TlGaSSe [P63mc]
functional: r2SCAN+D3(BJ)
V/N: 25.7 Å3/atom

AlSCl [P-1]
functional: rVV10
calculated electronic band gap: 3.63 eV

strontium cadmium tin oxide SrCdSn₂O₆ [R3, rhombohedral]
functional: vdW-DF2
V/N: 15.2 Å3/atom

cesium sodium hydride CsNaH₂ [R3m, rhombohedral]
functional: DFT-r2SCAN
remark: without LO-TO splitting
highest-frequency Γ mode without LO–TO splitting: 816 cm⁻¹